Calculated properties

crystal, system, functional, remark, result
aqueous-phase scission of the silicon–germanium bond in Si(OH)3-Ge(GeH3)3 (a molecular model for SiGe) by the OH⁻ ion, "3 further explicit waters, etchant at 1 mol/L, associative path", r2SCAN-D4/SMD//B3LYP-D4, this method missed its lab check; ωB97M-V's barriers for Ge and SiGe are far above those from measured etch rates, largest free energy barrier at 25 °C measured from the reactants or any preceding minimum 55.9 kJ/mol; lg(k/s⁻¹) per bond from Eyring theory at 25 °C and c(etchant) = 1 mol/L 3.0
amorphous Ga-Zn oxide (Ga:Zn = 1:5), "Zn atom (bonded to 4 O and 1 H; to 4 O without the defect; 1.78 Å from the defect) at interstitial H (charge -1; as H on metal; nearest metals Zn at 1.7 Å, Zn at 1.8 Å, Zn at 2.8 Å, Zn at 3.3 Å and Zn at 3.4 Å)", HSE06 on r2SCAN geometries, such values missed their lab check; a learned potential made the glass; usually not the lowest form at this charge, ⁶⁷Zn quadrupolar coupling constant C_Q 15.4 MHz
unsupported ultrathin film of rutile-phase TiO2 (P42/mnm) consisting of 6 cation planes parallel to (110), "2×1 cell, bare, doped with 1 N for O and 1 F for O per 38 Å² cell, dopants in the outermost cation layer", r2SCAN+rVV10, not checked against measurements; the k-mesh can miss a band edge, ionization potential (IP) at the face nearest the dopants 7.03 eV; ionisation potential of the surface furthest from the dopants 7.33 eV; electron affinity of the surface near the dopants 5.00 eV; χ (surface far from the dopants) 5.30 eV; calculated bandgap (counting any surface states) 2.03 eV
H_i close to the Ge(001)–HfO2 boundary, "0.2 Å into the amorphous HfO2 from interface 1, the upper (001) face of Ge against HfO2, bonded to 1 O at charge +1, bonded to 1 O at charge -1", HSE, one site in one model, "total spin magnetic moment (q = +1) 0.00 Bohr magnetons; H–O bond length, the shortest bond of the H atom, in charge state +1 0.965 Å; IAO charge of the H atom, charge state +1 0.39 e"
α-cristobalite SiO2 cut along the (101) plane and hydroxylated to 4.9 Q³ Si–OH groups per nm², "etch step (*O)3SiF + Cl2(g) → (*O)2SiClF + *OCl (Cl2 breaking the Si-O back bond), 1.63 nm² cell", HSE06-D3(BJ)//r2SCAN+rVV10, not checked against measurements, ΔE_ads prior to reaction (< 0 when bound) -0.35 eV; energy of reaction (infinitely separated reactants to product) 1.94 eV; reaction energy ΔE at the best site identified (product minus isolated reactants) 1.82 eV
"Si0.5Ge0.5(100) slab with one Si-bound OH and one Ge-bound H per dimer, alternating between the two sides of the row", "surface O atom (bonded to Si, and to Zn of the adsorbate; level with the adsorbate-free surface's top heavy atom) beside the adsorbed product of the step O-H* + ZnEt2 → O-ZnEt* + C2H6, coverage 0.82 per nm²", PBEsol ΔSCF on r2SCAN+rVV10 geometries, "its lab check passed, but had no case like this; one random arrangement of the alloy; the product may have lower forms", BE(O 1s) relative to E_vac of the surface prior to adsorption (single-line experimental calibration) 535.11 eV
a-InGaZnO (In:Ga:Zn = 2:1:3), "Ga atom (bonded to 4 O; 3.78 Å from the defect) at interstitial H (charge +1; as a hydroxyl; nearest metals In at 2.7 Å, In at 2.8 Å, Zn at 2.8 Å, Zn at 2.8 Å and Ga at 3.1 Å)", HSE06 on r2SCAN geometries, such values missed their lab check; a learned potential made the glass; includes a lasting rearrangement of the glass, quadrupole interaction constant C_Q of the ⁷¹Ga nucleus 20.1 MHz
gaseous InMe2(SiMe3), name: dimethyl(trimethylsilyl)indium, binary-encounter-Bethe (BEB) theory on G0W0 levels//ωB97X-D3(BJ), not checked against measurements, total EI cross section (70 eV) 25.1 Å²; total EI cross section (100 eV) 24.0 Å²; total EI cross section (200 eV) 18.8 Å²; total EI cross section (500 eV) 10.9 Å²; total EI cross section (1000 eV) 6.63 Å²
"thermal ALD of Mo3Si on Si-terminated Mo3Si(110) from MoO2Br2, then SiCl4, then H2", "doses: 10 Pa for 2 s then 100 Pa for 10 s then 100 Pa for 10 s, with 5 s purges", a mean-field microkinetic model on rev-vdW-DF2 (worse than guessing on published processes), "this model missed its lab check; saturation is unsure, as dense layers rebuild the surface; no growth of Mo3Si, with solid SiO2 favoured; that may be false, as this functional puts deposition too far uphill", net per-cycle Mo growth at 200 °C 0.074 atoms/nm²; net per-cycle Si growth at 200 °C 0.043 atoms/nm²
baddeleyite-type hafnium dioxide, "complex of a hydrogen interstitial defect and an oxygen self-interstitial, net spin 0 μB at charge +1 and 1 μB at charge 0, in a metastable form at charge 0", r²SCAN, one charge is never the lowest (negative U), "generalized coordinate change ΔQ, charge states +1/0 4.64 amu^½ Å; ΔR_max between charge states +1 and 0 0.46 Å"
O interstitial near the amorphous HfO2/amorphous In3GaZn2O8 interface, "4.3 Å into the amorphous In3GaZn2O8 from interface 2, bonded to 1 In + 2 O at charge +2, bonded to 3 In + 1 Zn at charge -2, Fermi level at the VBM of amorphous In3GaZn2O8, against O2 molecules", HISS, one site in one model; not checked against measurements, ΔHf (q = 0) 1.07 eV
a-InGaZnO (In:Ga:Zn = 2:3:1), "Ga atom (bonded to 5 O; 3.02 Å from the defect) at interstitial H (charge -1; as H on metal; nearest metals Ga at 1.7 Å, In at 1.9 Å, Ga at 2.8 Å, Ga at 3.0 Å and Ga at 3.0 Å)", r²SCAN, "not checked against measurements; a learned potential made the glass; usually not the lowest form at this charge; without the cell's charged background, about 0.2 eV higher per unit of positive charge; with the core hole its sign may differ", "initial-state Ga 1s core-level binding energy shift relative to the Ga average in the defect-free film 0.20 eV; initial-state contribution to the Ga 1s binding energy shift, referenced to the same atom with no defect present -0.06 eV"
Sb_i in amorphous W64B20N16, "relaxed from the largest voids, mean over sites", PBEsol on r2SCAN geometries, not checked against measurements; a learned potential made the glass; the glass settled further at some sites, incorporation energy with respect to bulk Sb 2.04 eV
"AlN (wurtzite), Ca content 16.7% and Zr content 16.7% of cation sites", "(0001) film at -3% biaxial strain, one quasi-random Al32Ca8Zr8N48 cell, lowest unconstrained path found for polarization reversal in 48 formula units", HSE06 on r2SCAN+rVV10 geometries, -, calculated bandgap (at the transition state) 3.08 eV
P on Si's site near the interface of SiO2 on Si(001) (model 3), 0.3 Å into the Si from interface 1, HISS, one site in one model; shallow levels aren't counted, thermodynamically stable charge state with the Fermi level at the Si valence band maximum 1 e; thermodynamically stable charge state for EF at the Si CBM 0.00 e
amorphous In-Zn oxide (In:Zn = 2:1), O vacancy holding one H (charge +1), r²SCAN, "not checked against measurements; a learned potential made the glass; without the cell's charged background, about 0.2 eV higher per unit of positive charge; with the core hole its sign may differ; some sites aren't minima in HSE06; some sites include a lasting rearrangement of the glass", "O 1s core-level shift ΔEB in the initial-state approximation, averaged over all O within 4 Å of the defect and referenced to those atoms without the defect (mean value for 24 sites) 0.07 eV; initial-state O 1s binding energy shift (averaged over O atoms within 4 Å of the defect, relative to the same atoms in the defect-free structure, minimum of 24 sites) -0.17 eV; initial-state chemical shift of the O 1s binding energy (average for neighbouring O atoms up to 4 Å from the defect, relative to their own defect-free values, upper end of the range over 24 sites) 0.26 eV"